Relaxed structures from a DFT study of an As dangling bond (backed by two Ga and one In) near the interface of Al2O3 on In0.5Ga0.5As(110)

They can include metastable forms and reference structures, such as a clean host or a free molecule. Learned potentials proposed many of the starting structures, and made any amorphous part.

A reaction's end (Al60As54Ga30H5In24O90, charge -1), relaxed in r2SCAN:
263
Lattice="11.849 0 0 0 12.4576 0 0.4713 -0.3127 30.4117" pbc="T T T"
As 1.838 4.349 0.112
As 1.693 8.384 0.153
As 7.394 8.481 0.186
As 7.669 0.082 0.323
As 7.585 4.282 0.416
As 1.94 0.295 0.528
Ga 3.223 6.418 0.489
Ga 3.304 2.5 0.645
Ga 8.828 6.579 0.612
Ga 8.957 10.344 0.633
Ga 2.863 10.418 0.745
Ga 8.728 2.163 1.027
H 8.98 0.021 2.243
In 0.363 4.322 2.292
In 0.299 8.338 2.373
In 0.213 0.116 2.523
In 6.154 0.089 2.495
As 10.448 6.309 2.475
In 6.124 8.403 2.471
As 10.548 2.289 2.648
In 6.111 4.359 2.624
As 4.483 6.378 2.629
As 10.546 10.393 2.556
As 4.522 10.49 2.56
As 4.631 2.217 2.66
H 9.314 0.103 2.907
As 1.792 0.095 4.628
As 1.771 4.263 4.552
Ga 9.126 6.33 4.612
As 1.777 8.379 4.571
As 7.731 8.388 4.569
Ga 9.115 10.45 4.629
Ga 3.141 10.463 4.628
As 7.69 0.073 4.667
Ga 3.138 2.189 4.655
Ga 9.08 2.174 4.71
As 7.749 4.267 4.657
Ga 3.164 6.326 4.677
In 0.191 0.067 6.703
In 6.086 0.071 6.735
As 4.499 2.159 6.735
In 0.194 4.221 6.655
In 6.117 4.227 6.724
As 4.517 6.299 6.733
As 10.451 6.299 6.702
In 0.194 8.378 6.661
In 6.136 8.363 6.665
As 4.514 10.431 6.682
As 10.442 10.448 6.711
As 10.446 2.144 6.757
Ga 3.139 10.42 8.742
As 1.778 0.045 8.784
As 7.691 0.052 8.809
Ga 3.129 2.135 8.815
Ga 9.066 2.122 8.818
As 1.759 4.204 8.768
As 7.707 4.197 8.809
Ga 3.131 6.278 8.779
Ga 9.08 6.274 8.788
As 7.715 8.348 8.763
As 1.763 8.352 8.757
Ga 9.065 10.437 8.771
As 4.502 6.241 10.823
In 6.105 8.308 10.84
In 12.015 8.338 10.848
As 4.528 10.397 10.771
As 10.401 10.412 10.842
In 0.173 0.027 10.865
In 6.085 0.042 10.893
As 4.481 2.104 10.901
As 10.413 2.102 10.893
In 0.178 4.166 10.875
In 6.1 4.168 10.891
As 10.426 6.246 10.879
Ga 3.198 10.377 12.838
As 1.794 -0.034 12.927
As 1.797 4.144 12.947
Ga 3.145 6.228 12.877
As 1.793 8.315 12.897
As 7.653 8.28 12.948
Ga 8.954 10.404 12.861
As 7.626 0.04 13.001
Ga 3.15 2.057 13.018
Ga 9.018 2.081 12.96
As 7.647 4.164 13.006
Ga 9.042 6.227 12.958
As 4.618 10.425 14.839
In 11.882 -0.089 14.873
In 11.994 8.368 14.949
As 10.291 10.318 14.88
As 10.47 2.066 14.961
In 12.053 4.121 15.026
As 4.397 6.201 14.991
As 10.47 6.215 14.999
In 6.038 8.248 15.043
In 6.019 4.123 15.109
As 4.472 2.028 15.161
In 6.265 0.026 15.299
Ga 2.617 6.451 16.709
Ga 3.096 10.347 16.728
As 1.635 -0.104 16.917
Ga 2.809 2.017 17.036
As 7.923 3.874 16.951
Ga 9.036 6.055 17.01
Ga 8.936 10.273 16.955
As 1.448 8.527 17.15
As 7.583 8.096 17.177
Ga 9.556 1.782 17.27
As 1.491 4.245 17.31
As 7.808 -0.015 17.449
H 4.094 10.515 17.948
H 7.137 4.032 18.231
O 10.296 9.944 18.35
O 10.756 2.763 18.439
O 3.57 6.592 18.351
O 9.982 5.504 18.84
O 3.385 1.415 18.898
O 10.462 0.419 19.044
Al 11.329 4.37 19.05
O 5.011 4.032 19.153
Al 2.082 0.091 19.296
Al 10.963 11.289 19.279
Al 3.821 5.246 19.43
O 5.172 8.947 19.525
Al 3.834 7.809 19.598
Al 7.023 8.388 19.656
O 8.728 7.582 19.821
Al 9.705 9.039 19.778
O 8.03 9.81 19.841
O 0.789 11.14 19.763
Al 11.118 1.767 19.973
Al 4.043 2.631 19.994
O 6.262 11.529 20.063
O 1.076 1.34 20.236
O 2.788 4.039 20.216
O 3.203 11.212 20.239
Al 9.001 5.963 20.251
Al 4.872 10.541 20.269
O 5.912 2.218 20.383
Al 6.247 3.937 20.443
O 0.745 5.701 20.427
O 2.279 8.347 20.377
O 4.518 6.478 20.541
O 7.363 5.3 20.551
Al 1.875 10.09 20.628
O 10.995 3.569 20.702
O 11.204 8.455 20.729
Al 6.278 0.607 20.825
O 10.065 10.708 20.834
Al 0.771 7.377 20.948
Al 8.107 11.143 20.925
O 8.007 0.466 21.167
O 6.728 7.874 21.438
Al 1.68 4.591 21.478
Al 5.915 6.273 21.64
O 10.55 1.157 21.696
O 3.562 2.111 21.683
Al 1.865 1.754 21.756
O 5.42 4.474 21.92
O 9.853 5.889 21.856
O 5.027 10.012 22.01
O 5.121 0.288 22.069
Al 11.116 9.882 22.056
Al 10.29 4.163 22.218
O 1.088 9.847 22.19
Al 8.874 1.399 22.327
O 1.169 3.172 22.488
O 8.84 3.173 22.625
Al 6.51 9.201 22.609
O 7.742 10.51 22.571
O 2.617 5.403 22.727
O 0.543 7.042 22.749
O 1.369 0.446 22.825
Al 11.456 0.367 22.984
Al 4.859 1.884 23.003
Al 10.604 7.114 23.017
Al 4.681 11.401 23.09
O 5.155 6.531 23.2
O 6.603 2.039 23.333
O 10.322 8.831 23.251
Al 4.31 4.943 23.374
O 11.011 11.209 23.372
O 3.055 11.019 23.649
O 11.203 4.324 23.701
Al 1.912 9.68 23.789
O 8.874 0.452 23.861
Al 1.929 6.575 23.932
O 2.843 8.167 23.912
Al 7.567 3.305 24.015
O 4.302 3.32 24.091
O 6.119 8.624 24.223
O 6.021 11.452 24.222
Al 2.369 0.224 24.343
O 4.149 0.757 24.329
O 11.222 1.55 24.278
Al 0.566 2.911 24.259
Al 7.788 11.479 24.264
Al 4.476 7.585 24.424
O 10.08 6.581 24.607
O 6.826 4.67 24.695
Al 10.66 10.026 24.677
O 2.025 1.996 24.872
O 3.558 5.94 24.917
O 0.562 9.466 24.933
Al 9.692 1.412 25.126
O 8.852 10.268 25.062
Al 11.208 5.204 25.254
O 8.71 2.86 25.352
O 0.871 6.256 25.401
Al 5.502 0.116 25.546
Al 3.621 2.509 25.509
O 1.772 11.869 25.729
O 12.058 3.682 25.856
Al 6.498 8.334 25.924
O 7.278 0.041 26.02
O 7.465 6.854 26.133
Al 9.216 6.883 26.119
O 4.798 7.978 26.177
Al 6.746 5.175 26.341
O 4.618 11.233 26.42
O 4.836 1.579 26.539
Al 3.713 5.43 26.613
O 10.796 10.369 26.571
O 2.941 3.804 26.666
O 10.117 5.489 26.734
Al 0.707 9.756 26.743
O 9.955 1.341 26.838
Al 8.848 9.986 26.827
O 2.497 9.522 26.866
Al 2.901 11.283 26.886
O 7.019 9.657 26.962
Al 1.12 6.652 27.148
Al 8.781 2.889 27.174
Al 1.299 3.553 27.25
O 5.273 5.232 27.164
O 9.416 8.274 27.185
O 2.834 6.765 27.451
Al 3.668 8.374 27.517
O 7.574 4.16 27.555
O 12.08 8.101 27.556
Al 5.614 10.498 27.73
Al 7.658 0.119 27.79
O 8.96 11.373 27.93
O 0.93 1.985 27.997
O 0.636 5.117 27.956
O 3.08 0.145 28.111
Al 11.034 1.77 28.142
O 0.818 11.08 28.055
Al 4.691 0.943 28.209
O 7.73 1.826 28.18
O 10.22 3.35 28.346
Al 10.739 5.05 28.33
Al 10.802 11.194 28.327
O 5.996 12.115 28.379
Al 10.593 8.137 28.569
O 4.608 9.391 28.568
Al 1.325 0.234 28.759
Al 6.705 3.141 28.886
O 11.226 0.323 29.079
O 5.157 2.274 29.291
O 10.406 6.488 29.298
O 10.534 9.717 29.362
H 4.825 6.131 29.813

A reaction's end (Al60As54Ga30H5In24O90, charge -1), relaxed in HSE06:
263
Lattice="11.849 0 0 0 12.4576 0 0.4713 -0.3127 30.4117" pbc="T T T"
Ga 8.964 2.555 0.111
As 1.67 4.221 0.224
As 1.638 8.346 0.212
As 7.326 8.486 0.177
As 1.679 0.113 0.322
As 7.405 4.531 0.402
Ga 3.088 6.307 0.554
Ga 8.766 6.605 0.6
Ga 8.902 10.273 0.622
As 7.853 0.103 0.66
Ga 2.814 2.209 0.947
Ga 2.738 10.412 0.878
H 8.822 0.399 1.79
H 9.903 2.22 1.79
In 0.29 4.312 2.44
In 0.214 8.33 2.417
In 0.21 -0.027 2.493
In 6.032 0.01 2.539
As 10.374 6.294 2.501
In 6.057 8.343 2.463
In 5.994 4.3 2.577
As 4.446 10.411 2.643
As 10.425 10.377 2.582
As 4.519 2.145 2.686
As 4.4 6.333 2.669
As 10.726 2.165 3.078
As 1.755 4.246 4.648
As 7.66 4.206 4.625
Ga 9.041 6.286 4.619
As 1.701 8.354 4.618
As 7.649 8.35 4.582
Ga 9.031 10.42 4.636
As 1.745 0.032 4.653
As 7.632 0.032 4.657
Ga 3.094 2.136 4.719
Ga 3.112 6.319 4.731
Ga 3.093 10.414 4.712
Ga 8.985 2.112 4.823
In 0.134 0.032 6.711
In 6.063 0.031 6.747
In 0.133 4.189 6.7
In 6.072 4.192 6.718
As 10.382 6.259 6.718
In 0.114 8.344 6.685
In 6.097 8.33 6.694
As 4.489 10.396 6.747
As 10.378 10.422 6.718
As 4.472 2.114 6.784
As 10.391 2.109 6.843
As 4.486 6.271 6.773
As 1.724 0.016 8.799
As 7.646 0.026 8.842
Ga 3.084 2.102 8.84
As 1.712 4.174 8.805
As 7.653 4.167 8.821
Ga 9.031 6.24 8.804
Ga 3.082 6.252 8.798
As 1.706 8.325 8.774
As 7.676 8.321 8.79
Ga 3.091 10.392 8.778
Ga 9.021 10.414 8.785
Ga 9.022 2.095 8.883
As 4.469 6.226 10.84
As 4.489 10.375 10.81
In 6.043 0.017 10.913
In 11.987 0.003 10.881
As 4.448 2.08 10.925
As 10.386 2.08 10.943
In 6.053 4.149 10.893
In 11.992 4.146 10.903
As 10.394 6.223 10.895
In 6.067 8.291 10.853
In 11.978 8.316 10.863
As 10.372 10.391 10.855
As 1.758 -0.048 12.948
Ga 3.115 6.218 12.885
As 1.757 8.302 12.915
Ga 3.167 10.363 12.873
Ga 8.922 10.394 12.863
As 7.587 0.025 13.025
Ga 3.121 2.038 13.03
Ga 8.982 2.069 12.982
As 1.773 4.131 12.965
As 7.608 4.15 13.009
Ga 9.007 6.211 12.959
As 7.62 8.268 12.961
In 11.852 -0.091 14.885
As 10.272 10.314 14.879
As 4.595 10.416 14.882
As 10.464 2.076 14.967
In 12.046 4.127 15.038
As 4.381 6.191 14.994
As 10.448 6.203 14.998
In 6.01 8.238 15.044
In 11.96 8.357 14.952
In 5.99 4.109 15.098
As 4.457 2.015 15.171
In 6.246 0.018 15.322
Ga 2.607 6.451 16.704
Ga 3.047 10.323 16.748
As 1.616 -0.096 16.927
Ga 2.8 2.023 17.035
As 7.893 3.881 16.954
Ga 9.023 6.054 17
Ga 8.934 10.282 16.954
Ga 9.533 1.843 17.243
As 7.575 8.089 17.171
As 1.4 8.5 17.157
As 1.482 4.246 17.328
As 7.822 0.01 17.457
H 4.012 10.462 18.002
H 7.128 4.013 18.252
O 3.578 6.602 18.34
O 10.326 9.953 18.32
O 10.774 2.763 18.442
O 9.961 5.508 18.842
O 3.389 1.419 18.903
O 10.45 0.421 19.096
O 4.979 4.02 19.141
Al 11.306 4.377 19.07
Al 2.09 0.102 19.296
Al 10.978 11.297 19.252
Al 3.792 5.243 19.408
Al 3.852 7.81 19.588
Al 7.031 8.41 19.62
O 5.15 8.99 19.58
O 8.046 9.833 19.706
O 0.792 11.132 19.746
Al 9.732 9.061 19.751
O 8.749 7.618 19.866
Al 11.144 1.771 19.965
Al 4.014 2.641 20.002
O 6.266 11.52 20.073
O 2.774 4.043 20.227
Al 8.989 5.984 20.243
O 1.091 1.322 20.27
Al 4.847 10.578 20.334
O 3.19 11.238 20.26
O 5.929 2.249 20.415
Al 6.234 3.966 20.401
O 0.713 5.664 20.416
O 2.287 8.327 20.359
O 7.339 5.337 20.529
O 4.519 6.461 20.52
Al 1.881 10.068 20.563
O 10.914 3.56 20.715
O 11.265 8.48 20.7
Al 6.306 0.627 20.773
O 10.067 10.681 20.802
Al 8.091 11.151 20.791
Al 0.783 7.349 20.909
O 8.032 0.47 21.139
O 6.685 7.902 21.388
Al 1.653 4.569 21.487
Al 5.929 6.272 21.602
O 10.656 1.164 21.715
O 3.531 2.096 21.675
Al 1.838 1.74 21.8
O 5.433 4.457 21.907
O 9.82 5.886 21.852
Al 11.173 9.897 22.018
O 5.213 0.354 22.07
O 4.967 10.139 22.101
Al 10.191 4.149 22.228
O 1.18 9.908 22.176
Al 8.998 1.363 22.253
O 7.755 10.422 22.413
O 1.12 3.16 22.506
Al 6.436 9.209 22.547
O 8.719 3.097 22.593
O 2.622 5.388 22.706
O 0.564 7.028 22.709
O 1.386 0.459 22.959
Al 4.8 1.907 23.003
Al 10.624 7.112 22.983
Al 11.442 0.382 23.086
O 5.185 6.538 23.165
O 10.415 8.836 23.222
Al 4.738 11.554 23.246
Al 4.319 4.968 23.337
O 11.041 11.196 23.334
O 8.932 0.387 23.729
O 11.115 4.323 23.698
Al 1.958 9.604 23.745
O 2.879 8.117 23.827
O 6.43 1.903 23.877
Al 1.958 6.554 23.907
O 4.257 3.355 24.037
Al 7.954 11.34 23.958
O 4.062 0.673 24.148
Al 7.568 3.238 24.101
O 3.193 10.842 24.129
O 6.108 8.685 24.173
O 6.256 11.641 24.174
Al 0.445 2.938 24.29
O 11.156 1.508 24.399
Al 4.509 7.578 24.396
Al 2.318 0.515 24.487
O 6.879 4.695 24.605
O 10.1 6.629 24.576
Al 10.721 10.016 24.654
O 2.041 2.194 24.93
O 3.588 5.951 24.898
O 0.654 9.586 24.916
O 8.9 10.259 24.975
Al 11.224 5.279 25.235
Al 5.979 0.594 25.295
Al 9.46 1.235 25.265
O 8.795 2.882 25.334
O 0.902 6.329 25.366
Al 3.664 2.731 25.571
O 12.078 3.797 25.828
Al 6.54 8.419 25.877
O 2.024 -0.245 26.022
O 7.691 0.454 25.978
O 7.512 6.932 26.026
Al 3.316 11.018 25.991
Al 9.259 6.96 26.101
O 4.847 8.009 26.119
Al 6.824 5.245 26.237
O 4.981 1.748 26.324
O 4.945 11.44 26.263
O 10.804 10.336 26.487
Al 3.771 5.527 26.633
O 2.955 3.924 26.725
O 10.217 5.629 26.728
O 2.596 9.559 26.664
Al 0.75 9.783 26.749
Al 8.918 10.036 26.783
O 9.994 1.384 26.929
O 7.101 9.74 26.874
O 5.358 5.291 27.066
Al 1.188 6.709 27.119
Al 8.963 3.003 27.154
Al 1.277 3.581 27.232
O 9.445 8.316 27.189
O 7.72 4.278 27.425
O 2.9 6.876 27.429
O 12.146 8.155 27.537
Al 3.763 8.473 27.474
Al 5.758 10.699 27.655
Al 7.937 0.33 27.764
O 0.923 1.926 27.819
Al 1.701 0.216 27.911
O 0.732 5.193 27.944
O 0.777 11.116 27.942
O 9.01 11.386 27.924
Al 4.922 1.14 28.069
O 3.384 0.407 28.192
O 10.394 3.484 28.219
O 6.27 -0.162 28.273
O 7.976 2.011 28.319
Al 10.841 5.164 28.319
Al 11.051 1.754 28.351
O 4.734 9.535 28.408
Al 10.84 11.224 28.407
Al 10.638 8.173 28.557
Al 6.82 3.374 28.785
O 5.346 2.532 28.982
O 11.091 0.273 29.172
O 10.451 6.555 29.309
O 10.548 9.716 29.38
H 4.646 5.996 29.825

A reaction's end (Al60As54Ga30H5In24O90, charge -1), relaxed in HSE06:
263
Lattice="11.849 0 0 0 12.4576 0 0.4713 -0.3127 30.4117" pbc="T T T"
As 1.708 4.128 0.16
As 1.685 8.233 0.194
As 7.378 8.3 0.217
As 1.702 12.447 0.293
As 7.499 12.293 0.363
As 7.816 4.115 0.454
Ga 3.143 6.194 0.506
Ga 8.968 1.761 0.723
Ga 8.866 6.453 0.685
Ga 8.851 10.2 0.746
Ga 2.806 10.3 0.825
Ga 2.83 2.102 0.898
In 0.239 4.134 2.337
H 8.825 12.328 2.327
In 0.281 8.217 2.406
In 6.125 4.156 2.498
In 6.07 8.231 2.477
In 0.217 12.361 2.473
In 6.056 12.39 2.548
As 10.52 2.042 2.624
As 4.538 2.062 2.648
As 4.472 6.17 2.606
As 10.456 6.195 2.556
As 10.482 10.238 2.621
As 4.479 10.313 2.624
H 9.299 12.392 2.906
As 1.719 4.108 4.564
As 7.689 4.103 4.619
Ga 9.062 6.181 4.634
As 1.758 8.231 4.597
As 7.664 8.239 4.592
As 1.76 12.401 4.62
Ga 3.109 2.045 4.685
Ga 9.043 2.02 4.664
Ga 3.135 6.159 4.658
Ga 3.11 10.317 4.678
Ga 9.045 10.305 4.665
As 7.632 12.394 4.688
In 0.15 -0.053 6.681
As 10.404 2.019 6.739
In 0.15 4.093 6.661
In 6.091 4.098 6.701
As 4.483 6.161 6.732
As 10.406 6.168 6.721
In 0.149 8.244 6.658
In 6.086 8.233 6.683
As 4.487 10.31 6.729
As 10.409 10.322 6.728
In 6.049 -0.048 6.754
As 4.469 2.037 6.765
As 1.728 -0.056 8.78
As 7.657 -0.049 8.827
Ga 3.084 2.033 8.822
Ga 9.037 2.019 8.809
As 1.711 4.101 8.782
As 7.668 4.092 8.803
Ga 3.091 6.171 8.772
Ga 9.04 6.17 8.798
As 1.721 8.247 8.76
As 7.673 8.245 8.778
Ga 3.095 10.32 8.765
Ga 9.031 10.333 8.778
As 4.475 6.163 10.821
In 6.068 8.233 10.846
In 11.984 8.256 10.845
As 4.494 10.321 10.801
As 10.376 10.332 10.85
In 11.989 -0.053 10.862
In 6.051 -0.035 10.899
As 4.448 2.024 10.909
As 10.384 2.022 10.899
In 6.062 4.086 10.875
In 11.99 4.087 10.883
As 10.395 6.167 10.891
As 1.758 -0.088 12.935
Ga 3.117 6.173 12.87
As 1.759 8.258 12.899
Ga 3.168 10.323 12.865
Ga 8.921 10.354 12.853
As 7.587 -0.014 13.015
Ga 3.118 2.002 13.014
Ga 8.989 2.026 12.962
As 1.765 4.092 12.955
As 7.609 4.105 12.996
Ga 9.001 6.167 12.951
As 7.617 8.228 12.958
In 11.857 -0.114 14.879
In 11.938 8.317 14.919
As 10.27 10.292 14.867
As 4.58 10.387 14.888
As 10.463 2.05 14.969
In 12.042 4.107 15.039
As 4.382 6.165 14.987
As 10.425 6.17 14.999
In 6.008 8.215 15.044
In 6.002 4.088 15.096
As 4.459 2.001 15.155
In 6.233 -0.005 15.307
Ga 2.61 6.455 16.698
Ga 3.006 10.281 16.738
As 1.631 -0.094 16.919
Ga 8.921 10.28 16.934
Ga 2.806 2.034 17.02
As 7.895 3.865 16.966
Ga 9.003 6.051 17.014
As 1.351 8.472 17.133
As 7.559 8.089 17.189
Ga 9.548 1.813 17.266
As 1.485 4.255 17.33
As 7.806 -0.001 17.442
H 3.936 10.345 18.02
H 7.114 3.988 18.256
O 3.579 6.65 18.339
O 10.314 9.981 18.303
O 10.762 2.804 18.451
O 3.39 1.456 18.896
O 9.95 5.538 18.865
O 10.465 0.465 19.048
O 4.969 4.071 19.146
Al 11.304 4.414 19.075
Al 10.97 11.331 19.222
Al 2.091 0.141 19.288
Al 3.783 5.294 19.415
Al 3.852 7.861 19.586
Al 7.02 8.448 19.647
O 5.15 9.043 19.628
Al 9.72 9.099 19.738
O 8.031 9.872 19.709
O 0.785 11.175 19.723
O 8.74 7.658 19.893
Al 11.152 1.805 19.956
Al 4.004 2.687 19.993
O 6.252 11.571 20.094
O 2.769 4.091 20.238
O 1.094 1.361 20.265
Al 8.985 6.024 20.267
O 2.284 8.369 20.35
O 3.187 11.279 20.265
O 5.923 2.302 20.421
Al 6.22 4.021 20.411
O 0.712 5.715 20.431
Al 4.843 10.625 20.395
O 4.516 6.511 20.527
Al 1.871 10.107 20.536
O 7.332 5.384 20.552
O 10.95 3.6 20.727
O 11.268 8.533 20.667
Al 6.308 0.682 20.781
O 10.054 10.729 20.776
Al 8.075 11.197 20.787
Al 0.776 7.399 20.917
O 8.038 0.525 21.123
O 6.679 7.95 21.421
Al 1.646 4.615 21.499
Al 5.917 6.323 21.625
O 10.655 1.191 21.689
O 3.529 2.129 21.662
Al 1.835 1.777 21.801
O 5.419 4.507 21.923
O 9.825 5.92 21.878
Al 11.158 9.93 21.981
O 5.255 0.418 22.11
O 1.162 9.944 22.143
Al 9.006 1.408 22.245
Al 10.234 4.192 22.239
O 4.967 10.212 22.165
O 7.725 10.489 22.419
O 1.13 3.198 22.523
O 8.758 3.149 22.597
Al 6.431 9.252 22.584
O 2.601 5.444 22.722
O 0.557 7.086 22.727
O 1.378 0.488 22.946
Al 4.793 1.975 22.992
Al 10.619 7.133 23.026
Al 11.438 0.408 23.064
O 5.172 6.589 23.188
O 10.393 8.86 23.179
Al 4.291 5.028 23.347
O 11.016 11.222 23.299
Al 4.752 11.638 23.314
O 8.932 0.437 23.721
O 11.136 4.383 23.726
Al 1.932 9.651 23.708
O 2.879 8.181 23.842
O 6.467 2.021 23.865
Al 1.947 6.616 23.935
O 4.249 3.41 24.038
Al 7.954 11.385 23.968
O 4.042 0.75 24.135
Al 7.634 3.342 24.098
O 3.123 10.929 24.115
O 6.108 8.729 24.21
O 6.271 11.764 24.248
Al 0.457 2.972 24.312
O 11.159 1.551 24.365
Al 4.506 7.635 24.429
Al 2.316 0.506 24.473
O 6.946 4.777 24.644
O 10.112 6.694 24.643
Al 10.699 10.012 24.598
O 2.034 2.192 24.95
O 3.565 6.009 24.91
O 0.673 9.649 24.903
O 8.848 10.262 24.957
Al 6.159 0.806 25.244
Al 9.492 1.279 25.262
O 8.825 2.934 25.348
Al 11.229 5.319 25.282
O 0.891 6.388 25.406
Al 3.662 2.741 25.555
O 12.09 3.826 25.862
Al 6.529 8.48 25.928
O 1.986 -0.238 26.03
O 7.791 0.519 25.989
Al 3.224 10.962 25.975
O 7.513 6.991 26.087
Al 9.263 7.006 26.183
O 4.809 8.101 26.153
O 5.033 1.784 26.286
Al 6.847 5.289 26.292
O 4.845 11.197 26.26
O 10.756 10.249 26.361
Al 3.76 5.574 26.64
O 2.974 3.945 26.722
O 10.194 5.624 26.775
O 2.464 9.632 26.831
Al 0.618 9.892 26.785
Al 8.97 10.065 26.785
O 10.121 1.473 26.882
O 7.129 9.781 26.94
O 5.352 5.371 27.047
Al 8.991 3.038 27.169
Al 1.164 6.794 27.165
Al 1.308 3.642 27.269
O 9.426 8.342 27.306
O 2.883 6.917 27.444
O 7.729 4.294 27.488
Al 3.717 8.528 27.535
O 12.114 8.235 27.61
Al 5.702 10.667 27.672
Al 1.722 0.296 27.816
Al 7.895 0.304 27.808
O 0.928 1.962 27.843
O 9.105 11.463 27.902
Al 4.939 1.204 28.034
O 0.731 5.243 27.962
O 0.486 11.411 27.953
O 6.197 -0.137 28.138
O 3.372 0.551 28.151
Al 11.072 1.849 28.291
O 8.033 1.98 28.267
O 10.392 3.502 28.359
Al 10.846 5.195 28.373
O 4.723 9.513 28.523
Al 10.627 8.24 28.659
Al 10.714 11.458 28.778
Al 6.95 3.298 28.868
O 5.422 2.547 28.989
O 10.496 6.586 29.369
O 10.714 0.659 29.501
O 10.558 9.809 29.49
H 4.698 5.881 29.775
